Calculations on an isolated neutral Kr–Au atom pair (for the lowest-energy unrestricted determinant found) with scalar-relativistic r²SCAN yield a ⟨S²⟩ value at R = 2.4 Å of 0.75, a ⟨S²⟩ value at R = 2.6 Å of 0.75, a ⟨S²⟩ value at R = 2.8 Å of 0.75 and a ⟨S²⟩ value at R = 3 Å of 0.75.
Calculations on a Ga atom (bonded to 4 O; 3.15 Å from the defect) at an O vacancy (charge +2; the missing O was bonded to 1 Ga and 2 Zn; nearest metals Zn at 2.2 Å, Ga at 2.5 Å, Zn at 2.8 Å, Ga at 3.1 Å and Ga at 3.5 Å) in amorphous InGaZnO4 with r²SCAN (remark: such values missed their lab check; a learned potential made the glass) yield a ⁷¹Ga NMR quadrupolar coupling parameter C_Q of -28.2 MHz and an electric field gradient asymmetry parameter of 0.47.
With rev-vdW-DF2, we obtain for Mo(PhEt)2 adsorbed on Mo(110) (PhEt: ethylbenzene) (remark: this method missed its lab check) an energy of adsorption (negative = exothermic) of -2.20 eV and a ΔE_f (vs. Mo(s), CH₄(g), H₂(g)) of 14.15 eV.
With r²SCAN+rVV10, we obtain for HNEtMe adsorbed on bare α-Al2O3(0001) (molecular adsorbate, areal density 0.73 nm⁻²) a Bader charge on the adsorbate (net, positive for electron loss) of 0.02 e and a vacuum energy level shift on adsorption of -0.70 eV.